DFT results

Q: What does DFT-r2SCAN give for Ca$_2$La$_4$Ni$_3$N$_6$ (#107)?
A: The bulk elastic modulus is 114 GPa.